DFT results

amorphous SiO₂ with 4.1 OH/nm², reaction O-H* + HfCp2Me2 → O-Hf(C5H5)2Me* + CH4 (HfCp2Me2 = bis(cyclopentadienyl)dimethylhafnium) at a full inhibitor layer of butylphosphonic acid (bound by BuPO3H2 + OH* → PC4H10O3* + H2O; 3.4 per nm²), less one molecule per cell,, cell footprint 1.45 nm²; HSE06-D3(BJ)//r2SCAN+rVV10 (remark: not checked against measurements; a higher saddle may lie on the way; one patch of a glass that a learned potential made; the slab has a lower form); E_TS − E(separated reactants) 0.08 eV; ΔE‡ (from the adsorbed state) 0.98 eV; change in transition-state energy due to the inhibitor (inhibited − uninhibited, most favorable site on each) 0.91 eV
bare TiSi₂ (C54) (001), reaction Hf(NMe2)4 → C8H23HfN4* + H* (by C-H scission; Hf(NMe2)4 = tetrakis(dimethylamido)hafnium) at a full inhibitor layer of trimethoxy(propyl)silane (bound by Si(nPr)(OMe)3 → SiC5H13O2* + CH3O*; 1.3 per nm²), cell footprint 1.57 nm²; optB88-vdW//r2SCAN+rVV10 (remark: not checked against measurements; the slab has a lower form); reaction energy before product desorption, relative to the separated reactants -0.16 eV
baddeleyite-type hafnia, Si_Hf center; r2SCAN with HSE06 band edges (remark: the carriers may be the host's own; a charge may not be stable; the host's gap may be too narrow; the carriers probably lie mostly on the host's atoms); (4+/3+) charge transition level above the VBM 0.36 eV; (4+/3+) charge transition level below the CBM 5.32 eV; (3+/2+) charge transition level above the VBM 0.38 eV; (3+/2+) charge transition level below the CBM 5.30 eV
H transfer from adsorbed CH₃N to the Mo/Si-terminated tetragonal MoSi₂(110) surface to give CH₂N* and H*; r2SCAN+rVV10//rev-vdW-DF2 (remark: the same calculation in rev-vdW-DF2 missed its lab check); forward barrier E_a,fwd, referenced to the adsorbed reactant 0.84 eV
gas-phase dissociative ionization e⁻ + In(SiMe3)Cl2 → In(SiMe3)Cl⁺ (rearranged) + Cl + 2 e⁻; ωB97M-V//ωB97X-D3(BJ) (remark: not checked against measurements); thermochemical threshold E_th(0 K) 8.91 eV
transition state for gas-phase addition of H₂ to MoO₂Br₂ to form Mo(OH)₂Br₂, on the singlet potential energy surface; ωB97X-D3(BJ); breaking H–H bond length 1.08 Å; MBO of the breaking H–H bond 0.42; r(H–O) for the bond being formed 1.27 Å; Mayer bond order between the bond-forming H and O atoms 0.45
rutile GeO2 [P42/mnm], Ga on Ge's site, charge -1, no free-carrier scattering, 1e20 defects/cm³; HSE06 (partly with r2SCAN force constants) + T-matrix and Boltzmann transport (remark: the same calculation in r2SCAN missed its lab check on dopants that give free carriers; the defect's scattering is probably a little low); mean phonon-defect scattering rate at 1.5 THz (force-constant perturbation only) 0.026 ns⁻¹; mean phonon-defect scattering rate at 2 THz (force-constant perturbation only) 0.084 ns⁻¹; mean phonon-defect scattering rate at 3 THz (force-constant perturbation only) 0.62 ns⁻¹; mean phonon-defect scattering rate at 4 THz (force-constant perturbation only) 5.8 ns⁻¹; mean phonon-defect scattering rate at 6 THz (force-constant perturbation only) 21 ns⁻¹; mean phonon-defect scattering rate at 8 THz (force-constant perturbation only) 25 ns⁻¹
gaseous LiI, name: lithium iodide; B2GP-PLYP-D3(BJ)//ωB97X-D3(BJ) (remark: not checked against measurements); vertical IE 8.37 eV; adiabatic ionisation potential (AIP) 8.16 eV; vertical EA 0.67 eV; EA (adiabatic) 0.74 eV; anion vertical electron detachment energy (VEDE) 0.76 eV
amorphous phase of In-Ga-Zn-O with 3:1:2 cation stoichiometry, In atom (with a share of the trapped electrons; neighbours O at 2.05, 2.18, 2.23 and 2.25 Å; nearest metal In at 2.88 Å; 5.35 Å from the defect) at interstitial H (charge -1; as a hydroxyl; nearest metals Zn at 2.3 Å, Zn at 2.5 Å, In at 2.8 Å, In at 2.8 Å and Zn at 2.9 Å); r²SCAN (remark: a learned potential made the glass; it may ionize in a larger cell; metals trap two of the electrons, and in HSE06 such forms are almost never as stable as charge +1); increase in s-electron count within the atomic sphere relative to the same atom without the defect 0.10
MoO(C₆H₆) on Mo(111); r2SCAN+rVV10//rev-vdW-DF2 (remark: the same calculation in rev-vdW-DF2 missed its lab check); formation energy ΔE_f with respect to solid molybdenum and gaseous CH₄, H₂O and H₂ 3.39 eV
breakdown of Al(C₂H₅)F₂ already adsorbed on Al/Ir-terminated IrAl(110) into AlF₂* and C₂H₅*; harmonic transition-state theory on rev-vdW-DF2 (remark: this method missed its lab check on barriers; the saddle has no imaginary mode on a rigid slab; an earlier saddle may be higher); log10 k_fwd (s⁻¹) at 200 °C 10.5; log10 k_fwd (s⁻¹) at 300 °C 10.8; log10 k_fwd (s⁻¹) at 400 °C 11.0; log10 of the reverse rate coefficient in s⁻¹ per surface site at 300 °C, for unit coverages of the reacting species 8.7; reactive sticking coefficient at 300 °C (log10) 0.0
homogeneous gas reaction ZnCl₂ + SiH₃ → ZnCl + SiH₃Cl (abstraction route); CCSD(T)//ωB97X-D3(BJ) (remark: the same calculation in ωB97M-V missed its lab check on activation energies; its basis overbinds saddles with such heavy atoms, so the barrier is probably too low); activation enthalpy at 298 K relative to the separated reactants on the doublet surface 16.0 kJ mol⁻¹
one Li atom on free-standing monolayer 1H-WS2 with one W vacancy; HSE06+rVV10 on r2SCAN+rVV10 geometries (remark: not checked against measurements; a trap on the path costs more to leave; leaving the opening costs more; this method shows no barrier at that structure); energy barrier for passing through the monolayer from the landing site -0.03 eV
SiH2(NHtBu)2 adsorbed on Si(100)-(2×1), with one H on each dimer atom, coverage 0.42 per nm², intact; r2SCAN+rVV10; minimum non-bonding H···H separation, adsorbate to surface 2.17 Å
amorphous Al₂O₃ with 7.2 OH groups/nm², N atom (bonded to 2 H and C, and to Al of the surface) of intact adsorbed MeNH2, adsorbate coverage of 0.90 per nm²; r2SCAN on r2SCAN+rVV10 geometries (remark: one small patch, and a learned potential made the glass; the surface is metastable, as it has a lower form); ground-state Bader charge of N -1.29 e; Bader charge on N in the core-hole state, including the charge of the hole -1.25 e; ΔN_Bader of the adsorbate (core-hole state minus ground state, overestimates charge transfer) 0.12
unmodified ZrO₂(-111) in the monoclinic phase, ordered monolayer of the thiol C18H38S (R-SH → RS* + H*, R = octadecyl, H* on a surface anion), 4.51 × 10¹⁴ molecules/cm², 2 per cell; r2SCAN+rVV10 on rev-vdW-DF2 geometries (remark: not checked against measurements; protons moved, so the layer isn't quite the equation's product); monolayer formation energy per molecule from the uncoated substrate and the vapor (negative values favorable) -2.71 eV
aqueous-phase reaction of HF, aided by H₃O⁺, with the silicon nitride model compound Si(NH₂)₃-NHSiH₃ to break the Si–N bond, 3 extra explicit H2O, [preassociated etchant] = 1 M, associative mechanism; DLPNO-CCSD(T)/CBS//B3LYP-D4 plus ωB97M-V/SMD solvation (remark: this method missed its lab check; in ωB97M-V/SMD it lies below a neighboring minimum, so is no barrier from that side); TS4 Gibbs energy ΔG referenced to the separate reactants at 25 °C (transfer of hydrogen) -115.5 kJ mol⁻¹
the gas-phase dissociative ionization e⁻ + IrCl(NH2) → IrCl + NH2⁺ + 2 e⁻; r2SCAN-D4//ωB97X-D3(BJ) (remark: not checked against measurements; a ground state's spin is unsure); thermochemical threshold E_th(0 K) 14.66 eV
chlorine at the coherent heterophase boundary joining the (111) plane of iridium to the (0001) plane of ruthenium, interfacial solute density of one atom per 0.77 nm², 1:1 surface cells in coincidence at 0°, ruthenium layer strained by 0.5% and 0.5%; r²SCAN (remark: not checked against measurements; an idealized interface, with no sites tried inside the Ru; the conductor would break within itself first); E_seg,FS (solute, bulk Ir substitutional site to Ir fracture surface, negative if bound) -6.26 eV
rhombohedral yttrium oxyfluoride, B_F center, chemical potentials referenced to the elemental phases; HSE06 (remark: not checked against measurements); defect formation energy with E_F halfway between the VBM and CBM 6.16 eV; defect charge state q (E_F at midgap) 4 e; defect formation energy ΔH_D,q (q = +4, E_F = E_V) -7.09 eV; defect formation energy ΔH_D,q (q = +2, E_F = E_V) 1.31 eV; defect formation energy ΔH_D,q (q = +1, E_F = E_V) 5.88 eV; defect formation energy ΔH_D,q (q = 0, E_F = E_V) 10.69 eV
Ru(OAc)₂⁻ + OAc channel of dissociative attachment to Ru(OAc)₃ in the gas phase; B2GP-PLYP-D3(BJ)//ωB97X-D3(BJ) (remark: not checked against measurements); thermochemical threshold E_th(0 K) 2.09 eV
B₂Ta₃ [P4/mbm]; r²SCAN (remark: not checked against measurements); ρ₀λ product along a (constant mean free path approximation) 18.1 ×10⁻¹⁶ Ω m²; ρλ along the c axis at constant λ 11.4 ×10⁻¹⁶ Ω m²; directionally averaged resistivity–mean free path product, constant-λ approximation 15.1 ×10⁻¹⁶ Ω m²
bixbyite indium(III) oxide, P_O center, total magnetization (μB): 1 for q = +4, 0 for q = +3; DD-r2SCAN (remark: it has rearranged away from the named sites; one charge is never the lowest (negative U); such values missed their lab check); vertical emission energy for recombination of a conduction band electron with the defect in charge state +4 0.74 eV; Franck-Condon photoionization energy for electron release from charge +3 2.80 eV
clean (100) surface of TiN, reaction MoCl5 → MoCl4* + Cl* at a full inhibitor layer of butylphosphonic acid (bound by BuPO3H2 → PC4H10O3* + ½ H2; 5.6 per nm²), less one molecule per cell,, cell footprint 1.78 nm²; r2SCAN+rVV10 (remark: not checked against measurements; an unconfirmed saddle); E_TS − E(separated reactants) -1.00 eV; change in transition-state energy due to the inhibitor (inhibited − uninhibited, most favorable site on each) 4.63 eV